Simulation summary

* SrPtSi2Ge in I4mm: PBEsol volume 18.9 Å³/atom
* NaLiB2C2 in #164, (3,3) superlattice: PBEsol volume 8.5 Å³/atom